Calculated properties

We ran r2SCAN molecular dynamics on a recoiling Se atom in WSe2 (2H polytype, bonded to 3 W, 150-atom cell at 0 K, at r2SCAN+rVV10's lattice, kicked along [-1 0.04 0.96 0.42], 4° from pointing at a bonded neighbour, on a line that passes 0.2 Å from the W atom 2.5 Å ahead, one trajectory after a recoil of 35.7 eV) and found that its PKA displacement at t = 60.85 fs is 0.64 Å, its PKA displacement at t = 94.2 fs is 1.67 Å, its PKA displacement at t = 138.57 fs is 2.42 Å, its PKA displacement at t = 208.58 fs is 2.00 Å, its PKA displacement at t = 309.62 fs is 0.36 Å and its PKA displacement at t = 465.83 fs is 0.60 Å.